Calculated properties

Within r2SCAN meta-GGA, KTlWO4 [P-1] is found to have a ΔH_f of -2.07 eV per atom.
Within r2SCAN meta-GGA, K3AuGe4 [Pmmn] is found to have a ΔH_f of -0.32 eV per atom.
NaPo6Te2 [P-3m1] was studied in r2SCAN meta-GGA, where its ΔH_f equals -0.12 eV per atom.
Within r2SCAN meta-GGA, Hg3ZnSCl6 [R3] is found to have a ΔH_f of -0.80 eV per atom.